According to ωB97M-V/SMD//B3LYP-D4, Si–O bond cleavage in Si(OH)2F-OSiH3 (a cluster model of SiO2) by H3PO4 in aqueous solution (6 added explicit waters, c(etchant) = 1 mol/L, associative path instead of the lowest path located) (remark: this method missed its lab check) has an overall free-energy barrier ΔG‡ (25 °C, largest climb from the reactants or any earlier minimum) of 66.2 kJ/mol.
At the ωB97M-V/SMD//B3LYP-D4 level, the aqueous cleavage of the Si-O bond of Si(CH2CH2CF3)(OH)2-OSiH3 (a cluster model of a low-k film or a silane's monolayer) by H3PO4 (3 further explicit waters, etchant at 1 mol/L, an alternative to the lowest path found, associative path) (remark: this method missed its lab check) shows an overall free-energy barrier ΔG‡ (25 °C, largest climb from the reactants or any earlier minimum) of 83.9 kJ/mol.
According to DLPNO-CCSD(T)/CBS//B3LYP-D4 plus ωB97M-V/SMD solvation, the aqueous cleavage of the Si-H bond of Si(CH3)3-H (a cluster model of hydrogen-rich SiC or SiCO) by F⁻ (3 additional explicit H₂O, etchant at 1 mol L⁻¹, associative reaction path) (remark: this method missed its lab check) has an overall free-energy barrier ΔG‡ (25 °C, largest climb from the reactants or any earlier minimum) of 114.7 kJ/mol and a log10(k_Eyring/s⁻¹) per bond at 25 °C with 1 mol/L etchant of -7.3.
At the PBE0-D3(BJ)/SMD//B3LYP-D4 level, the aqueous cleavage of the Ge-Ge bond of GeH2-Ge on an edge of a ten-atom cage cut from germanium and capped with H, as on a (100) face (a cluster model of germanium) by water (3 additional explicit water molecules, pure water, direct pathway without an adduct) (remark: this method missed its lab check; rough, as its top isn't a saddle; ωB97M-V's barriers for Ge and SiGe are far above those from measured etch rates) shows an overall free-energy barrier ΔG‡ (25 °C, largest climb from the reactants or any earlier minimum) of 165.2 kJ/mol and a log₁₀(k_TST/s⁻¹) per bond (pure H₂O, 25 °C) of -16.1.